missing oxygen atom in amorphous In-Ga-Zn oxide with In, Ga and Zn in the atomic ratio 3:2:1, averaged over samples, EF at the CBM, relative to ½O2
functional: DD-PBE0
remark: a learned potential made the glass; not checked against measurements
minimum formation energy among the sites for charge +2: 2.68 eV
minimum formation energy among the sites for charge 0: 2.35 eV

H interstitial in 3:1:2 (In:Sn:Zn) amorphous In-Sn-Zn oxide, number of atoms: 145, sample index: 1, Fermi level: CBM, reference: ½H2
functional: HSE06 (relaxed in HSE06)
remark: a learned potential made the glass; not checked against measurements
minimum formation energy among the sites for charge +1: -1.24 eV
formation energy E_f at the most favorable site for charge -1, with the -1 state restricted to the hydride: 1.10 eV

interstitial H in amorphous In-Ga-Zn oxide (In:Ga:Zn = 1:1:2), 162-atom sample no. 7, Fermi level at the conduction band minimum, against ½H2
functional: HISS
remark: a learned potential made the glass; not checked against measurements; corrected for the glass's own relaxation
minimum formation energy among the sites for charge +1: -0.54 eV

H interstitial in amorphous InGaZnO4 (cooling rate 270 K/ps), number of atoms: 168, sample index: 1, Fermi level: CBM, reference: ½H2
functional: HISS
remark: a learned potential made the glass; not checked against measurements
minimum formation energy among the sites for charge +1: -0.65 eV
formation energy E_f at the most favorable site for charge -1, with the -1 state restricted to the hydride: 0.30 eV
ΔEf of OH adjacent to two trapped electrons at its lowest-energy site (q = -1): -0.10 eV

missing oxygen atom in amorphous In-Ga-Zn oxide with In, Ga and Zn in the atomic ratio 2:1:3, number of atoms: 162, sample index: 3, Fermi level: CBM, reference: ½O2
functional: HSE06
remark: a learned potential made the glass; not checked against measurements
minimum formation energy among the sites for charge 0: 2.77 eV

interstitial H in amorphous Ga2O3, 180-atom sample no. 5, Fermi level at the conduction band minimum, against ½H2
functional: DD-PBE0
remark: a learned potential made the glass; not checked against measurements; includes a lasting rearrangement of the glass
ΔEf of OH adjacent to two trapped electrons at its lowest-energy site (q = -1): -1.16 eV

H interstitial in 3:1:2 (In:Ga:Zn) amorphous In-Ga-Zn oxide, number of atoms: 168, sample index: 6, Fermi level: CBM, reference: ½H2
functional: HISS
remark: a learned potential made the glass; not checked against measurements
minimum formation energy among the sites for charge +1: -0.62 eV
formation energy E_f at the most favorable site for charge -1, with the -1 state restricted to the hydride: 0.46 eV

H interstitial in 2:3:1 (In:Ga:Zn) amorphous In-Ga-Zn oxide, number of atoms: 174, sample index: 2, Fermi level: CBM, reference: ½H2
functional: HISS
remark: a learned potential made the glass; not checked against measurements
minimum formation energy among the sites for charge +1: -0.99 eV
formation energy E_f at the most favorable site for charge -1, with the -1 state restricted to the hydride: -0.04 eV

a-In-Zn-O (In:Zn = 5:1) containing an H_i defect, number of atoms: 174, sample index: 5, Fermi level: CBM, reference: ½H2
functional: DD-PBE0
remark: a learned potential made the glass; not checked against measurements
minimum formation energy among the sites for charge +1: -1.38 eV
formation energy E_f at the most favorable site for charge -1, with the -1 state restricted to the hydride: 0.61 eV

H interstitial in 5:1:6 (In:Ga:Zn) amorphous In-Ga-Zn oxide, number of atoms: 162, sample index: 5, Fermi level: CBM, reference: ½H2
functional: r2SCAN
remark: a learned potential made the glass; not checked against measurements; the trap may ionise in a larger cell
ΔEf of OH adjacent to two trapped electrons at its lowest-energy site (q = -1): 0.28 eV

an O vacancy in amorphous In-Ga-Zn oxide (In:Ga:Zn = 1:3:6), 154-atom sample no. 4, Fermi level at the conduction band minimum, against ½O2
functional: HSE06 (relaxed in HSE06)
remark: a learned potential made the glass; not checked against measurements
minimum formation energy among the sites for charge 0: 2.54 eV

missing oxygen atom in amorphous In-Zn oxide with an In-to-Zn atomic ratio of 1:5, number of atoms: 150, sample index: 6, Fermi level: CBM, reference: ½O2
functional: DD-PBE0
remark: a learned potential made the glass; not checked against measurements; corrected for the glass's own relaxation
minimum formation energy among the sites for charge +2: 2.57 eV
minimum formation energy among the sites for charge 0: 2.45 eV

a-Ga-Zn-O (Ga:Zn = 5:1) containing an H_i defect, averaged over samples, EF at the CBM, relative to ½H2
functional: r2SCAN
remark: a learned potential made the glass; not checked against measurements
minimum formation energy among the sites for charge +1: -0.55 eV
formation energy E_f at the most favorable site for charge -1, with the -1 state restricted to the hydride: 0.42 eV

missing oxygen atom in amorphous In-Ga oxide with an In-to-Ga atomic ratio of 3:1, averaged over samples, EF at the CBM, relative to ½O2
functional: r2SCAN
remark: a learned potential made the glass; not checked against measurements
minimum formation energy among the sites for charge +2: 1.24 eV
minimum formation energy among the sites for charge 0: 2.56 eV

H interstitial in 3:1:1 (In:Ga:Zn) amorphous In-Ga-Zn oxide, number of atoms: 168, sample index: 6, Fermi level: CBM, reference: ½H2
functional: r2SCAN
remark: a learned potential made the glass; not checked against measurements
minimum formation energy among the sites for charge +1: -1.52 eV
formation energy E_f at the most favorable site for charge -1, with the -1 state restricted to the hydride: 1.20 eV

H interstitial in 5:1:3 (In:Ga:Zn) amorphous In-Ga-Zn oxide, averaged over samples, EF at the CBM, relative to ½H2
functional: DD-PBE0
remark: a learned potential made the glass; not checked against measurements
minimum formation energy among the sites for charge +1: -1.17 eV
formation energy E_f at the most favorable site for charge -1, with the -1 state restricted to the hydride: 0.54 eV

an O vacancy in amorphous Ga-Zn oxide (Ga:Zn = 1:5), 150-atom sample no. 2, Fermi level at the conduction band minimum, against ½O2
functional: HISS
remark: a learned potential made the glass; not checked against measurements; corrected for the glass's own relaxation
minimum formation energy among the sites for charge 0: 2.64 eV

H interstitial in 2:1:1 (In:Ga:Zn) amorphous In-Ga-Zn oxide, number of atoms: 171, sample index: 3, Fermi level: CBM, reference: ½H2
functional: r2SCAN
remark: a learned potential made the glass; not checked against measurements
minimum formation energy among the sites for charge +1: -1.49 eV
formation energy E_f at the most favorable site for charge -1, with the -1 state restricted to the hydride: 1.02 eV

missing oxygen atom in amorphous In-Ga oxide with an In-to-Ga atomic ratio of 1:1, number of atoms: 180, sample index: 6, Fermi level: CBM, reference: ½O2
functional: DD-PBE0
remark: a learned potential made the glass; not checked against measurements
minimum formation energy among the sites for charge +2: 2.71 eV
minimum formation energy among the sites for charge 0: 2.71 eV

H interstitial in amorphous In2O3, number of atoms: 180, sample index: 4, Fermi level: CBM, reference: ½H2
functional: HSE06 (relaxed in HSE06)
remark: a learned potential made the glass; not checked against measurements; includes a lasting rearrangement of the glass
ΔEf of OH adjacent to two trapped electrons at its lowest-energy site (q = -1): -0.04 eV

a-Ga-Zn-O (Ga:Zn = 1:2) containing an H_i defect, number of atoms: 156, sample index: 3, Fermi level: CBM, reference: ½H2
functional: DD-PBE0
remark: a learned potential made the glass; not checked against measurements
minimum formation energy among the sites for charge +1: -0.43 eV
formation energy E_f at the most favorable site for charge -1, with the -1 state restricted to the hydride: -0.33 eV

interstitial H in amorphous In-Ga-Zn oxide (In:Ga:Zn = 4:2:3), 168-atom sample no. 6, Fermi level at the conduction band minimum, against ½H2
functional: HISS
remark: a learned potential made the glass; not checked against measurements; includes a lasting rearrangement of the glass
ΔEf of OH adjacent to two trapped electrons at its lowest-energy site (q = -1): -0.01 eV

an O vacancy in amorphous Ga-Zn oxide (Ga:Zn = 1:1), mean over samples, Fermi level at the conduction band minimum, against ½O2
functional: HISS
remark: a learned potential made the glass; not checked against measurements
minimum formation energy among the sites for charge +2: 4.00 eV
minimum formation energy among the sites for charge 0: 3.26 eV

missing oxygen atom in amorphous In-Ga-Zn oxide with In, Ga and Zn in the atomic ratio 1:1:4, number of atoms: 156, sample index: 5, Fermi level: CBM, reference: ½O2
functional: DD-PBE0
remark: a learned potential made the glass; not checked against measurements
minimum formation energy among the sites for charge 0: 2.55 eV